Simulation summary

Sc4MoAl3 (space group I4/mmm) by DFT (LDA) -> DOS near EF (about ±0.4 eV) 0.716 states/eV per atom
ZrCoZn4 (space group Pmma), neutral cobalt-site vacancy, 24-atom host supercell by MS-PBEl -> DOS near EF (about ±0.4 eV) 0.522 states/eV per atom